{"formula": "monoclinic AuHf2Pt", "sg": "No. 11", "case": "(010) surface plane, 8.7 Å film", "xc": "LDA", "E_vac − EF [eV]": 3.97}
{"formula": "S2SnTe2Zr", "case": "point defect Br_S (next to 2 Sn and 1 Zr) in a sheet, 1 in 12", "xc": "r²SCAN", "lattice constant a [angstrom]": 3.853, "b lattice parameter [angstrom]": 6.938, "distance between the outermost atomic planes [angstrom]": 3.659, "doped-site bond distance d_avg, averaged over the 3 nearest neighbours [angstrom]": 3.035, "ΔA_atom/A_atom [%]": 1.687}
{"formula": "TaNi5", "sg": "Cmmm", "xc": "GGA-PBEsol", "formation energy per atom [eV/atom]": -0.25}
{"formula": "triclinic BrF6HgP", "sg": "No. 1", "case": "2D form, 1 layer", "xc": "r2SCAN+D3(BJ)", "remark": "doubtful", "ionization energy [eV]": 10.19}